DFT results

monoclinic HfO2 (P21/c), barium–sulfur defect pair (Ba_{Hf}–S_{O}), charge -1, spin 1/2, on the O site with 3 Hf at a mean 2.08 Å, about C1 symmetry, nucleus: Hf with 6 O at 2.00 to 2.22 Å and 1 S at 2.51 Å, 2.51 Å from the atom with the most spin / hybrid DFT (HSE06) (remark: this charge is never the stable one) / net spin on the atom (in its Voronoi cell): 0.004 electrons / net d spin on the atom (in its PAW sphere): 0.001 electrons
4H-SiC, chlorine–titanium defect pair (Cl_{C}–Ti_{Si}), 4H polytype, charge +1, spin 1, on the quasi-cubic site of C and the quasi-cubic site of Si, about Cs symmetry, nucleus: Si with 4 C at 1.88 to 1.90 Å, 5.68 Å from the atom with the most spin / hybrid DFT (HSE06) (remark: the ground state is unsure) / net spin on the atom (in its Voronoi cell): 0.019 electrons / net s spin on the atom (in its PAW sphere): 0.009 electrons / net p spin on the atom (in its PAW sphere): 0.007 electrons